First-principles data

regular Si-O bond near the interface of nitrided SiO2 on 4H-SiC(11-20), 0.7 Å into the amorphous SiO2 from interface 1, total charge 0, reaction: Si-O + H2 → Si-H + H-O by HISS (remark: one path at one site in one model; not checked against measurements) → energy change from the isolated neutral site and gaseous H2 to the initial state 0.26 eV, E_TS relative to neutral site + H2(g) 2.87 eV, energy of the final state with respect to the neutral site plus free H2 2.14 eV
oxygen vacancy (V_O) close to the interface between amorphous Al2O3 and amorphous InGa3Zn2O8, 6.7 Å into the amorphous InGa3Zn2O8 from interface 2, total charge 0, reaction: the O vacancy + H2 → 2 H on its cations by r2SCAN+rVV10 (remark: one path at one site in one model; not checked against measurements) → energy change from the isolated neutral site and gaseous H2 to the initial state 0.39 eV, E_TS relative to neutral site + H2(g) 1.53 eV, energy of the final state with respect to the neutral site plus free H2 0.71 eV
a regular In-O bond near the interface of amorphous Al2O3 on amorphous InGaZnO4, 2.0 Å into the amorphous InGaZnO4 from interface 1, total charge 0, reaction: In-O + H2 → In-H + H-O by RPBE (remark: one path at one site in one model; the bonds that change differ from those named; not checked against measurements) → energy change from the isolated neutral site and gaseous H2 to the initial state 0.66 eV, E_TS relative to neutral site + H2(g) 1.43 eV, energy of the final state with respect to the neutral site plus free H2 0.22 eV
oxygen vacancy (V_O) close to the interface between amorphous HfO2 and amorphous InGaZn4O7, 0.6 Å into the amorphous InGaZn4O7 from interface 1, total charge 0, reaction: the O vacancy + H2 → 2 H on its cations by DFT (r2SCAN) (remark: one path at one site in one model; the H2 is bound to the site; the reactants have a lower arrangement; not checked against measurements) → energy change from the isolated neutral site and gaseous H2 to the initial state 1.17 eV
an O vacancy near the interface of GeO2 on Ge(001), 0.6 Å into the amorphous GeO2 from interface 1, total charge 0, reaction: Ge-Ge + H2 → Ge-H + H-Ge by RPBE (remark: one path at one site in one model; the bonds that change differ from those named; may include a change elsewhere in the stack; not checked against measurements) → energy change from the isolated neutral site and gaseous H2 to the initial state 0.48 eV, E_TS relative to neutral site + H2(g) 1.26 eV, energy of the final state with respect to the neutral site plus free H2 0.01 eV
near-interface regular Si-Si bond in SiO2 on Si(001), 0.2 Å into the amorphous SiO2 from interface 2, total charge 0, reaction: Si-Si + H2 → Si-H + H-Si by HISS (remark: one path at one site in one model; not checked against measurements) → energy change from the isolated neutral site and gaseous H2 to the initial state 0.36 eV, energy of the final state with respect to the neutral site plus free H2 0.65 eV
oxygen vacancy (V_O) close to the interface between amorphous HfO2 and amorphous SiO2, 0.8 Å into the amorphous SiO2 from interface 1, total charge 0, reaction: the O vacancy + H2 → 2 H on its cations by DFT (r2SCAN) (remark: one path at one site in one model; the bonds that change differ from those named; may include a change elsewhere in the stack; not checked against measurements) → energy change from the isolated neutral site and gaseous H2 to the initial state 0.02 eV, E_TS relative to neutral site + H2(g) 2.72 eV, energy of the final state with respect to the neutral site plus free H2 0.84 eV
regular indium-oxygen bond near the interface of amorphous Al2O3 on amorphous In3GaZn2O8, 1.7 Å into the amorphous In3GaZn2O8 from interface 1, total charge 0, reaction: In-O + H2 → In-H + H-O by r2SCAN+rVV10 (remark: one path at one site in one model; may include a change elsewhere in the stack; not checked against measurements) → energy change from the isolated neutral site and gaseous H2 to the initial state 0.75 eV, E_TS relative to neutral site + H2(g) 1.26 eV
an O vacancy near the interface of amorphous SiO2 on amorphous InGaZnO4, 0.1 Å into the amorphous SiO2 from interface 2, total charge 0, reaction: the O vacancy + H2 → 2 H on its cations by r2SCAN+rVV10 (remark: one path at one site in one model; not checked against measurements) → energy change from the isolated neutral site and gaseous H2 to the initial state 0.35 eV, E_TS relative to neutral site + H2(g) 1.72 eV, energy of the final state with respect to the neutral site plus free H2 -0.54 eV
regular aluminum-oxygen bond near the interface of amorphous Al2O3 on amorphous SiO2, 0.6 Å into the amorphous Al2O3 from interface 1, total charge 0, reaction: Al-O + H2 → Al-H + H-O by r2SCAN+rVV10 (remark: one path at one site in one model; not checked against measurements) → energy change from the isolated neutral site and gaseous H2 to the initial state 0.07 eV, E_TS relative to neutral site + H2(g) 2.14 eV, energy of the final state with respect to the neutral site plus free H2 1.48 eV
a regular Hf-O bond near the interface of amorphous HfO2 on amorphous InGaZnO4, 1.5 Å into the amorphous HfO2 from interface 2, total charge 0, reaction: Hf-O + H2 → Hf-H + H-O by r2SCAN+rVV10 (remark: one path at one site in one model; not checked against measurements) → energy change from the isolated neutral site and gaseous H2 to the initial state 1.35 eV, energy of the final state with respect to the neutral site plus free H2 1.74 eV
regular Al-O bond near the interface of Al2O3 on Ge(001), 0.9 Å into the amorphous Al2O3 from interface 1, the upper (001) face of Ge against Al2O3, total charge 0, reaction: Al-O + H2 → Al-H + H-O by RPBE (remark: one path at one site in one model; not checked against measurements) → energy change from the isolated neutral site and gaseous H2 to the initial state 0.38 eV, E_TS relative to neutral site + H2(g) 2.73 eV
regular aluminum-oxygen bond near the interface of amorphous Al2O3 on amorphous InGaZn4O7, 0.9 Å into the amorphous Al2O3 from interface 1, total charge 0, reaction: Al-O + H2 → Al-H + H-O by DFT (r2SCAN) (remark: one path at one site in one model; the reactants have a lower arrangement; not checked against measurements) → energy change from the isolated neutral site and gaseous H2 to the initial state 1.06 eV
O vacancy near the amorphous-Al2O3/bixbyite-In2O3(001) interface, 4.8 Å into the bixbyite In2O3 from interface 2, total charge 0, reaction: the O vacancy + H2 → 2 H on its cations by DFT (r2SCAN) (remark: one path at one site in one model; not checked against measurements) → energy change from the isolated neutral site and gaseous H2 to the initial state 1.29 eV, E_TS relative to neutral site + H2(g) 1.92 eV, energy of the final state with respect to the neutral site plus free H2 0.51 eV
missing O atom near the interface of an Al2O3 film on GaN(0001), 1.1 Å into the amorphous Al2O3 from interface 1, the Ga face, (0001), of GaN against Al2O3, total charge 0, reaction: the O vacancy + H2 → 2 H on its cations by RPBE (remark: one path at one site in one model; not checked against measurements) → energy change from the isolated neutral site and gaseous H2 to the initial state 1.23 eV, E_TS relative to neutral site + H2(g) 1.67 eV, energy of the final state with respect to the neutral site plus free H2 0.24 eV
oxygen vacancy (V_O) close to the interface between amorphous La2O3 and amorphous SiO2, 1.8 Å into the amorphous La2O3 from interface 1, total charge 0, reaction: the O vacancy + H2 → 2 H on its cations by hybrid DFT (HSE06) (remark: one path at one site in one model; not checked against measurements) → energy change from the isolated neutral site and gaseous H2 to the initial state 0.31 eV